Calculated properties

Within DFT-r2SCAN, ZnRh2In (Fm-3m) is found to have a N(E) within ~0.2 eV of EF of 0.309 states/eV per atom and an average Fermi velocity of 7.026 10⁵ m/s. Within r²SCAN+D3(BJ)+SOC, CuAgHgSnSe2Te2 (C2) (+1.6% biaxial strain in the (010) plane) is found to have a N(E) within ~0.2 eV of EF of 0.064 states/eV per atom. TiPtCu2 (I4/mmm) was studied in DFT-PBEsol, where its N(E) within ~0.2 eV of EF equals 0.670 states/eV per atom, its average Fermi velocity equals 3.119 10⁵ m/s, its G_VRH equals 72.21 GPa, its Hill-averaged Young's modulus equals 192.9 GPa, its single-crystal elastic constant C11 equals 265.0 GPa and its single-crystal elastic constant C12 equals 176.4 GPa. FeRhCoSi (F-43m) was studied in DFT-r2SCAN, where its N(E) within ~0.2 eV of EF equals 0.632 states/eV per atom, its average Fermi velocity equals 3.611 10⁵ m/s, its near-EF spin polarization equals -50.94 % and its largest atomic spin magnetic moment equals 3.262 μ_B. LaGaSi2 (P-3m1) (lattice parameters set to LaAlSi2 values) was studied in DFT-PBEsol, where its N(E) within ~0.2 eV of EF equals 0.412 states/eV per atom. Within TM, TiNbMoCu (F-43m) (biaxially strained by +1% in the (001) plane, cell otherwise fixed) is found to have a N(E) within ~0.2 eV of EF of 1.009 states/eV per atom and an average Fermi velocity of 3.278 10⁵ m/s. Mg4PdAl (I422) was studied in SCAN, where its N(E) within ~0.2 eV of EF equals 0.304 states/eV per atom. VMnZn (I4mm) was studied in SCAN+rVV10, where its N(E) within ~0.2 eV of EF equals 0.549 states/eV per atom and its average Fermi velocity equals 1.708 10⁵ m/s. Within LAK, WVSiGe3 (Cm) is found to have a N(E) within ~0.2 eV of EF of 0.339 states/eV per atom. GaAl3N2Bi2 (Cmm2) (lattice parameters set to GaAl3N2Sb2 values) was studied in DFT (LDA), where its N(E) within ~0.2 eV of EF equals 0.227 states/eV per atom. Hf2Ti2O (P4/mmm) was studied in DFT-HSE06, where its N(E) within ~0.2 eV of EF equals 0.503 states/eV per atom. Nb3MoRu2 (P4/mmm) was studied in LAK (remark: doubtful), where its N(E) within ~0.2 eV of EF equals 0.663 states/eV per atom.